Computed values

intermetallic LaPtZnAl2 in I4mm, No. 107 by PBEsol -> lowest optical phonon at the zone centre (negative if imaginary) 78.16 cm⁻¹, resistivity from phonons at 300 K (in the basal plane) 19.71 μΩ cm, resistivity from phonons at 300 K (along c) 36.49 μΩ cm, electron-phonon coupling constant λ 0.437, electrons' mean free path at 300 K 6.159 nm
titanium gallium carbide Ti3GaC in Cmcm, No. 63, -2.4% uniaxial deformation along [001] by MACE-MPA-0 (machine-learned potential) -> lowest optical phonon at the zone centre (negative if imaginary) 116.5 cm⁻¹
In2Se5S in P1, +2% uniaxial strain along [001], other dimensions held by r2SCAN+D3(BJ) -> lowest optical phonon at the zone centre (negative if imaginary) 35.36 cm⁻¹
chalcopyrite AlCuSe2, +2.25% uniaxial deformation along [110] by PBEsol -> lowest optical phonon at the zone centre (negative if imaginary) 60.31 cm⁻¹
SnPbCd2SeTe3 in Pm by PBEsol -> lowest optical phonon at the zone centre (negative if imaginary) 26.32 cm⁻¹
intermetallic TiNbMoZn in P4mm, No. 99, -3% [001] uniaxial strain, lateral dimensions fixed by HSE06 -> lowest optical phonon at the zone centre (negative if imaginary) 148.4 cm⁻¹
SnBe2GeAs4 in I-4, No. 82, biaxially strained by +1% in the (001) plane by PBEsol -> lowest optical phonon at the zone centre (negative if imaginary) 83.95 cm⁻¹
3R-TaS2, biaxially strained by +1% in the (0001) plane by r2SCAN+D3(BJ) -> lowest optical phonon at the zone centre (negative if imaginary) 227.3 cm⁻¹
NaCl-type ZnSe, biaxially strained by +1% in the (001) plane by HSE03 -> lowest optical phonon at the zone centre (negative if imaginary) -46.16 cm⁻¹
barium lanthanum fluoride BaLaF5 in C2/c, No. 15 by r2SCAN -> lowest optical phonon at the zone centre (negative if imaginary) 24.18 cm⁻¹
PdRb2F3Cl in Amm2, No. 38, strained +6.75% in shear between [001] and [010] by HSE06 -> lowest optical phonon at the zone centre (negative if imaginary) 53.95 cm⁻¹
silver titanium sulfide Ag4TiS4 in I-42m, No. 121 by PBEsol -> lowest optical phonon at the zone centre (negative if imaginary) 17.71 cm⁻¹, mean electronic relative permittivity 8.262, long-wavelength refractive index (mean over directions) 2.874
niobium manganese telluride NbMnTe4 in P2/m, No. 10 by rVV10 -> lowest optical phonon at the zone centre (negative if imaginary) 44.74 cm⁻¹
NaICl2 in C2/c, +2% biaxial strain in the (001) plane, other dimensions held by HSE06 -> lowest optical phonon at the zone centre (negative if imaginary) 28.67 cm⁻¹
Al3BN4 in P-43m, No. 215, biaxially strained by +0.5% in the (110) plane by r2SCAN+D4 -> lowest optical phonon at the zone centre (negative if imaginary) 350.7 cm⁻¹, mean electronic relative permittivity 4.490, long-wavelength refractive index (mean over directions) 2.119
corundum-type V2O3 in R-3c, No. 167, (10-10) plane strained biaxially by -3.6%, remaining dimensions unchanged by PBEsol (remark: doubtful) -> lowest optical phonon at the zone centre (negative if imaginary) 217.3 cm⁻¹
ZnCdSeTe in I212121, No. 24 by HSE06 -> lowest optical phonon at the zone centre (negative if imaginary) 48.37 cm⁻¹
In3AuAs2Te2 in P-4m2, No. 115 by PET-OMat-S (machine-learned potential) -> lowest optical phonon at the zone centre (negative if imaginary) 24.31 cm⁻¹
KNO2 in Imm2 by PBEsol -> lowest optical phonon at the zone centre (negative if imaginary) 95.96 cm⁻¹
rubidium sodium zinc oxide RbNaZnO2 in C2/c, No. 15 by PBEsol -> lowest optical phonon at the zone centre (negative if imaginary) 54.45 cm⁻¹, mean electronic relative permittivity 3.518, long-wavelength refractive index (mean over directions) 1.876
L12 TiIr3 in Pm-3m by r2SCAN -> lowest optical phonon at the zone centre (negative if imaginary) 129.7 cm⁻¹, electron-phonon coupling constant λ 0.436, electrons' mean free path at 300 K 7.532 nm
MgZn3Se3Te in P3m1, -1% biaxial strain in the (11-20) plane by PBEsol -> lowest optical phonon at the zone centre (negative if imaginary) 36.25 cm⁻¹
InGa2AsSb2 in Imm2, No. 44, +3% uniaxial deformation along [001] by N12 -> lowest optical phonon at the zone centre (negative if imaginary) 49.53 cm⁻¹
Nb in Fddd, +1.5% biaxial strain in the (010) plane, other dimensions held by PBEsol -> lowest optical phonon at the zone centre (negative if imaginary) 39.56 cm⁻¹
intermetallic Mo2CrMn3 in R-3m, No. 166, (0001) plane strained biaxially by +1%, remaining dimensions unchanged by HSE06 -> lowest optical phonon at the zone centre (negative if imaginary) 131.8 cm⁻¹
C6H4ClNO2 in P1, No. 1, pressurized to 1 GPa by r2SCAN+D3(BJ) -> lowest optical phonon at the zone centre (negative if imaginary) 77.78 cm⁻¹
intermetallic VPd5Zn in P4/mmm, No. 123 by PBEsol -> lowest optical phonon at the zone centre (negative if imaginary) 106.3 cm⁻¹
CdCN2 in I-42d, No. 122 by PBEsol -> lowest optical phonon at the zone centre (negative if imaginary) 29.15 cm⁻¹, mean electronic relative permittivity 3.508, long-wavelength refractive index (mean over directions) 1.873, birefringence (extraordinary less ordinary index) 0.414
WPt2 in Immm, at 8 GPa by PET-OMAD-S (machine-learned potential) -> lowest optical phonon at the zone centre (negative if imaginary) 115.4 cm⁻¹
yttrium molybdenum oxide Y6MoO12 in R-3, No. 148, +3% uniaxial deformation along [11-20] by PBEsol -> lowest optical phonon at the zone centre (negative if imaginary) 97.34 cm⁻¹, mean electronic relative permittivity 4.912, long-wavelength refractive index (mean over directions) 2.216
sinoite (Si2N2O) by PBEsol -> lowest optical phonon at the zone centre (negative if imaginary) 177.9 cm⁻¹, mean electronic relative permittivity 3.405, long-wavelength refractive index (mean over directions) 1.845; vs lab value: refractive index 1.855 (sinoite, at 589 nm, middle principal value)
intermetallic Sc2RuGa in P4/mmm, No. 123, pressurized to 1.5 GPa by PBEsol -> lowest optical phonon at the zone centre (negative if imaginary) 134.9 cm⁻¹